CsCl-type rubidium iodide (space group #221), (110) face, 18.5 Å thick layer by PBE+D4 (remark: doubtful: it includes the strain energy of another functional's geometry) -> γ$_{surf}$ 0.2 J m-2
Mn$_2$PdNi (space group #123), (110) face, 4.1 Å thick layer by PET-OMat-S (machine-learned potential) -> γ$_{surf}$ 1.6 J m-2
thortveitite-type cadmium pyrovanadate, (110) face, 5.5 Å thick layer by PBE -> γ$_{surf}$ 0.4 J m-2
MgCo$_2$ (space group #194), (10-10) face, 8.2 Å thick layer by EAM (force field) -> γ$_{surf}$ 1.1 J m-2
zincospiroffite (Zn$_2$Te$_3$O$_8$), (001) face, 17.3 Å thick layer by SCAN (remark: doubtful: it includes the strain energy of another functional's geometry) -> γ$_{surf}$ 0.4 J m-2
Zn2STe (space group R3m), (11-20) surface, 8.2 Å film by Stillinger-Weber (force field) -> γ$_{surf}$ 0.8 J m-2
ordered Ga$_{0.5}$Al$_{0.5}$ (space group #166), (10-10) face, 10.0 Å thick layer by r2SCAN (remark: doubtful: it includes the strain energy of another functional's geometry) -> γ$_{surf}$ 0.6 J m-2
In$_3$PSb$_2$ (space group #119), (100) face, 6.8 Å thick layer by PBE -> γ$_{surf}$ 0.4 J m-2